Mo2TiReTe8 (Pmm2) by r2SCAN → DOS near EF (about ±0.4 eV) 0.484 states/eV per atom, spin polarization near EF 10.05 %, maximum spin magnetic moment on a single atom 0.492 Bohr magnetons
Mo4CP2 (P-62m) by SCAN → DOS near EF (about ±0.4 eV) 0.574 states/eV per atom
SnMo3S8 (P-6m2), biaxially strained by +0.5% in the (0001) plane by rev-vdW-DF2 → DOS near EF (about ±0.4 eV) 0.086 states/eV per atom, E_strain 0.549 meV per atom, mean in-plane stress σ∥ (positive = tensile) 1.178 GPa
W3TaSi8 (C2/m) by LDA → DOS near EF (about ±0.4 eV) 0.210 states/eV per atom
MoWNb2S8 (Pmm2) by PBE+D3(BJ) (remark: doubtful) → DOS near EF (about ±0.4 eV) 0.442 states/eV per atom
MoP (molybdenum phosphide) (P63/mmc), P = 10 GPa by PBE → DOS near EF (about ±0.4 eV) 0.416 states/eV per atom
T2-V5B2Si, uniaxial strain ε = +1% along [110] by r2SCAN → DOS near EF (about ±0.4 eV) 0.403 states/eV per atom, E_strain 1.457 meV per atom, uniaxial stress (tension positive) 4.173 GPa
ScB2P3 (Cmcm) by PBEsol (remark: doubtful) → DOS near EF (about ±0.4 eV) 0.431 states/eV per atom